Simulation summary

Hg2SiTe4 (space group I-42m) by r²SCAN+rVV10 shifted to the HSE06 gap => calculated onset energy in excess of the band gap E_g 0.04 eV, threshold energy for direct absorption of 10 per micrometer 2.20 eV, direct contribution to the absorption coefficient at 589 nm 8.4 per μm, ideal solar cell efficiency η (thickness L = 0.5 μm, direct absorption) 30.6 %
cesium copper fluoride (CsCu2F7) (space group C2/c) by r²SCAN shifted to the HSE06 gap => zero-frequency electronic refractive index 1.70, high-frequency dielectric constant 2.87, real refractive index (589 nm) 1.76, long-wavelength birefringence 0.188, double refraction for 589 nm light 0.201, Abbe value 13
ScZr4N5 (space group I4/m) by DFT (r2SCAN) => wavelength of the dip in reflectivity 400 nm, reflectance at the local minimum of the reflection spectrum 6 %
CaCrTi(PO4)3 (space group R3c) by r²SCAN+U => ΔE_hull 0.0 meV per atom, density 3.09 g/cm^3
Ti-Zn compound TiZn2 (space group Fd-3m) by DFT (r2SCAN) => shear modulus 79.0 GPa, Young modulus 194 GPa, Poisson ratio 0.23, density 6.69 g/cm^3, B 119 GPa, universal anisotropy 0.01
magnesium gallium bromide (MgGaBr3) (space group Pnma) by r²SCAN+rVV10 => mean atomic volume 27.3 Å³/atom
lanthanum palladium gallium phosphide (La2Pd4GaP3) (space group P-4m2) by hybrid DFT (HSE06) => calculated bandgap 0.00 eV
Ag2AlGeS4 (space group I-4) by DFT (r2SCAN) => magnetic moment per atom 0.00 μ_B/atom
Mn-Sn compound MnSn (space group P6/mmm) by DFT (r2SCAN) => intensity reflection coefficient at 450 nm 49 %, intensity reflection coefficient at 550 nm 55 %, intensity reflection coefficient at 633 nm 55 %, intensity reflection coefficient at 650 nm 56 %
copper chromium oxide (Cu2CrO4) (space group Fd-3m) by r²SCAN+U => log-log slope of magnetic moment versus volume 0.29, B 190 GPa
ordered Mg0.25Hg0.75S (space group P-43m) by r²SCAN+rVV10 => splitting of the top two valence bands 0.00 eV
Cd2(HF2)(PF6)F2 (space group P-1) by DFT (r2SCAN) => splitting of the top two valence bands 0.04 eV